{"compound": "single Cu-for-Ti substitution 3.1 Å under the mixed Si–Ti termination of TiSi(210)", "system": "unit-cell axes b < c < a", "method": "rev-vdW-DF2", "Cu z-coordinate relative to the top atoms of the clean slab (positive towards vacuum) [angstrom]": -2.67, "off-centre displacement of the copper atom [angstrom]": 0.48, "shortest d(Cu–Si) [angstrom]": 2.52, "shortest d(Cu–Ti) [angstrom]": 2.70, "Cu Bader charge [e]": -0.10, "largest shift in a host atom's position [angstrom]": 0.21}
{"compound": "TiN(100) with one N at 4.3 Å depth replaced by Cu", "method": "rev-vdW-DF2", "remark": "run without spin, though it may be magnetic", "Cu z-coordinate relative to the top atoms of the clean slab (positive towards vacuum) [angstrom]": -4.22, "off-centre displacement of the copper atom [angstrom]": 0.08, "shortest d(Cu–Ti) [angstrom]": 2.28, "Cu Bader charge [e]": -0.97, "largest shift in a host atom's position [angstrom]": 0.29}